When gaseous Cr(CO)5(OH2)⁺ (doublet, cation of: aquapentacarbonylchromium) is calculated with ωB97X-D3(BJ), the Cr Hirshfeld charge is 0.30 e, the least positive net Hirshfeld charge on one coordinated CO is 0.08 e, the highest sum of the C and O Hirshfeld charges within one carbonyl ligand is 0.10 e, the q_Hirsh(H₂O) is 0.26 e, the Hirshfeld spin population on the Cr atom is 0.89 and the Hirshfeld spin population per carbonyl ligand (minimum value) is 0.00.
We ran HSE06 ΔSCF on r2SCAN+rVV10 geometries on a surface O atom (bonded to H and Hf, and to Ti of the adsorbate; 2.0 Å below the adsorbate-free surface's top heavy atom; one of 2 alike) beside intact adsorbed TiF4 on OH-terminated amorphous HfO2 (6.7 OH nm⁻²) (θ = 0.84 nm⁻²) (remark: its lab check passed, but had no case like this; one small patch, and a learned potential made the glass; partly dissociated, with a bond stretched by over 18%; a bond of the surface opens) and found that its binding energy E_b of the oxygen 1s level with respect to the vacuum level of the surface without adsorbates (calibrated to one measured line) is 536.15 eV and its E_B(O 1s) − E_B(substrate O 1s) is 1.80 eV.
When a zirconium–lithium defect pair (Zr_Si–Li_i) in alpha-quartz SiO2 (overall spin moment 1 μB when the defect charge is 0, 0 μB when it is -1) is calculated with HSE06 hybrid DFT, the acceptor ionization energy (-1/0) is 6.33 eV and the transition level ε(-1/0) measured down from the CBM is 1.49 eV.
When the gas-phase protolysis RuOF4 + HN(CH3)2 → RuO(N(CH3)2)F3 + HF is calculated with ωB97M-V//ωB97X-D3(BJ) (remark: this method missed its lab check on transition metals' reaction enthalpies), the reaction enthalpy ΔH_r (298 K) is -101.6 kJ mol⁻¹, the Gibbs free energy change for the reaction at 100 °C and 1 bar is -95.1 kJ mol⁻¹, the Gibbs free energy change for the reaction at 200 °C and 1 bar is -93.1 kJ mol⁻¹, the Gibbs free energy change for the reaction at 300 °C and 1 bar is -91.2 kJ mol⁻¹ and the Gibbs free energy change for the reaction at 400 °C and 1 bar is -89.4 kJ mol⁻¹.
When an O atom (bonded to 3 In and 1 Ga; 2.85 Å from the defect) at an O vacancy holding one H (charge -1; as H on metal; the missing O was bonded to 2 In and 2 Ga; nearest metals In at 1.6 Å, In at 2.1 Å, Ga at 2.2 Å, Ga at 2.3 Å and Zn at 3.4 Å) in amorphous 2:3:1 indium-gallium-zinc oxide is calculated with LAK on r2SCAN geometries (remark: such values missed their lab check; a learned potential made the glass; metals trap two of the electrons, and in HSE06 such forms are almost never as stable as charge +1), the ¹⁷O C_Q is 1.40 MHz.
When vacancy-compensated Tm-doped Pca2₁ HfO2, Tm on 12.5% of cation sites and vacancies on 3.12% of O sites (zero stress, single Hf28Tm4O62 SQS, lowest-energy unconstrained switching path found, 32 f.u. reversed) is calculated with DFT-LDA (remark: not checked against measurements), the activation barrier for ferroelectric switching is 30.0 meV per formula unit.
When the reaction O-H* + Ga(NMe2)3 → O-Ga(NMe2)2* + HNMe2 (first ligand exchange) on hydroxylated β-Ga2O3(010) with a terminal-OH coverage of 5.8 per nm² and a bridging-OH coverage of 5.8 per nm² (surface supercell of 1.37 nm²) is calculated with RPBE//r2SCAN+rVV10 (remark: not checked against measurements; a surface atom is also pulled from its site; other bonds change too), the ΔE_rxn from the separated reactants to the separated products is -0.11 eV and the E_des of the gaseous product is -0.93 eV.
When an O atom (bonded to 3 In and 1 Ga; to 2 In and 1 Ga without the defect; 2.12 Å from the defect) at an O vacancy (charge +2; the missing O was bonded to 4 In; nearest metals In at 2.1 Å, In at 2.2 Å, In at 2.2 Å, In at 2.2 Å and Ga at 3.4 Å) in amorphous In-Ga-O with In:Ga = 1:1 is calculated with r2SCAN meta-GGA (remark: such values missed their lab check; a learned potential made the glass), the ¹⁷O C_Q is 3.40 MHz and the EFG asymmetry parameter η is 0.52.
We ran r2SCAN meta-GGA on P-4m2 GaAlAs2 with 6.8×10²⁰ Cd atoms/cm³ occupying 6.25% of the Al positions (ordered alloy, periodically repeated neutral dopants, lattice constants fixed at the undoped r2SCAN values, no SOC) (remark: the same calculation in HSE06 missed its lab check) and found that its computed band-gap change ΔE_g for jellium hole doping of the pure host to the same carrier concentration is 0.013 eV, its blue shift of the absorption edge of the undoped host at the same hole concentration in jellium is 0.275 eV, its optical mass of the pristine host at the same hole density with compensating jellium is 0.486 m_0 and its unscreened intraband plasma energy ħω_p of the undoped host cell charged with an equal number of holes in jellium is 1.39 eV.
When tetragonal (P42/nmc) Hf0.5Zr0.5O2 co-doped with 9.38 at.% Sc and 9.38 at.% P (cation basis) (zero external stress, random alloy modelled by one Hf13Zr13Sc3P3O64 SQS) is calculated with r2SCAN+rVV10 (remark: not checked against measurements; the tetragonal cell is distorted, and is tetragonal only on average), the short lattice constant of the pseudocubic cell is 5.027 Å, the middle pseudocubic lattice parameter is 5.108 Å and the longest pseudocubic lattice parameter is 5.170 Å.
When an O atom (bonded to 1 Ga and 2 Zn; to 1 In, 1 Ga and 1 Zn without the defect; 2.75 Å from the defect) at an O vacancy holding one H (charge -1; as H on metal; the missing O was bonded to 2 In and 2 Zn; nearest metals Zn at 1.8 Å, In at 1.9 Å, In at 1.9 Å, Zn at 2.5 Å and Zn at 3.1 Å) in amorphous 5:1:6 indium-gallium-zinc oxide is calculated with r2SCAN meta-GGA (remark: such values missed their lab check; a learned potential made the glass; the structure isn't a minimum in HSE06; metals trap two of the electrons, and in HSE06 such forms are almost never as stable as charge +1), the ¹⁷O C_Q is 2.47 MHz and the EFG asymmetry parameter η is 0.67.
When an O atom (bonded to 2 In and 2 Zn at 1.94 to 2.19 Å) in amorphous In-Zn oxide (In:Zn = 1:5) (defect-free, quenched sample 3) is calculated with HSE06 on r2SCAN geometries (remark: such values missed their lab check; a learned potential made the glass), the ¹⁷O C_Q is 2.21 MHz.
When the ligand transfer F* + NbCl5 → Cl* + NbFCl4, which hands Cl to the added Zr atom (originally bonded to 6 F) on β-ZrF4(100) + 1 ZrF4 unit (cell area 1.54 nm²) is calculated with RPBE//r2SCAN+rVV10 (remark: not checked against measurements), the initial-state adsorption energy E_ads (negative values indicate binding) is 1.12 eV, the ΔE_rxn (separated reactants → separated products) is 0.10 eV, the reaction energy before product desorption, relative to the separated reactants is 0.29 eV and the desorption energy (E_des) of the gas-phase product is -0.19 eV.
We ran HISS on a titanium–hydrogen defect pair (Ti_Si–H_i) in β-Si3N4 (μ_tot(q = 0) = 1 μB, μ_tot(q = -1) = 0 μB, q = -1 in a metastable atomic configuration) (remark: a lower electronic state was found; such values missed their lab check) and found that its vertical emission energy for recombination of a conduction band electron with the defect in charge state 0 is 0.18 eV, its vertical optical transition energy for electron ionization at q = -1 is 1.96 eV, its vertical luminescence energy for valence-band hole capture, initial defect charge -1 is 4.66 eV and its vertical absorption energy for exciting a valence band electron to the defect at charge 0 is 6.44 eV.
When vacancy-compensated In-doped Pca2₁ ZrO2, In on 6.25% of cation sites and vacancies on 1.56% of O sites ((111) film, +2% biaxial strain, Zr30In2O63 SQS cell, homogeneous polarization switching via the tetragonal phase) is calculated with DFT (PBEsol) (remark: not checked against measurements; probably an upper bound), the activation barrier for ferroelectric switching is 21.3 meV per formula unit.
When a normal Al-O bond in the near-interface region of SiO2 on the polar faces of Al0.25Ga0.75N (0.1 Å into the amorphous SiO2 from interface 1, the metal face, (0001), of Al0.25Ga0.75N against SiO2, total charge 0, reaction: Al-O + H2O → Al-OH + H-O) is calculated with HSE06 + transition-state theory with a kT/h prefactor (remark: one path at one site in one model; may include a change elsewhere in the stack; not checked against measurements), the log10 k_f (k_f in s⁻¹, ZPE-corrected) at 125 °C is -16.5 and the log10 k_f (k_f in s⁻¹, ZPE-corrected) at 400 °C is -4.3.